Computed values

PET-OMat-S (machine-learned potential) run on tetragonal CsO2 (I4/mmm), +2.4% biaxial strain in the (001) plane, other dimensions held finished: strain energy per atom = 4.158 meV per atom, half-trace of the in-plane stress tensor (compression negative) = 0.992 GPa
PET-OMAD-S (machine-learned potential) run on Hf2Sn2C3O (R-3m, rhombohedral), at p = 15 GPa finished: G_Hill = 121.2 GPa, VRH-averaged elastic modulus E = 310.4 GPa, c11 = 437.2 GPa, c12 = 152.3 GPa, c13 = 146.1 GPa, c33 = 369.9 GPa
PBE0 run on arsenic(III) sulfide (Pnma, orthorhombic) finished: calculated minimum vertical band gap = 2.616 eV; vs observed: As2S3 (phase not stated): smallest direct gap 2.8 eV (single crystal, absorption)
DFT (PBEsol) run on Hf6RuRh (I4/mmm) finished: c33 = 184.5 GPa, c44 = 77.05 GPa, Poisson's ratio (Voigt–Reuss–Hill average) = 0.311, polycrystalline longitudinal sound velocity = 3.978 km s⁻¹, transverse wave speed c_T in a polycrystalline solid = 2.083 km s⁻¹, Θ_D (elastic) = 260.2 K